Computed values

According to hybrid DFT (HSE06), In2TeSe2 [I41md] has a calculated minimum direct band gap of 2.20 eV.